DFT results

wurtzite GaN (space group P63mc), P on N's site next to interstitial H, charge 0, spin 1/2, about Cs symmetry, nucleus: Ga with 3 N at 1.93 Å and 1 P at 2.22 Å, 2.51 Å from the atom with the most spin, mean of 2 alike
functional: PBEsol on HSE06 geometries
remark: this charge is never the stable one
quadrupole coupling eQVzz/h of ⁶⁹Ga: 4.41 MHz
net spin on the atom (in its Voronoi cell): 0.018 electrons